BeF2 in P6_222
functional: r2SCAN
computed least direct gap: 9.04 eV

CsLiSeO4 in P31c
functional: HSE06
computed least direct gap: 6.15 eV
computed band gap with spin-orbit coupling: 6.14 eV

Gd3FeAlS7 in P6_3
functional: HSE06
computed least direct gap: 2.69 eV

Rb2PbTh2Te6 in C2/m
functional: HSE06
computed least direct gap: 2.68 eV
computed band gap with spin-orbit coupling: 2.34 eV
computed least direct gap with spin-orbit coupling: 2.54 eV

NiCoPuO6 in P-31c
functional: HSE06
computed least direct gap: 2.17 eV

Mg4MnO5 in C2/m
functional: HSE06
computed least direct gap: 4.29 eV

Rb3Re2NCl10 in I4/mmm
functional: HSE06
computed least direct gap: 2.19 eV

K2TlCeCl6 in P21/c
functional: HSE06
computed least direct gap: 4.79 eV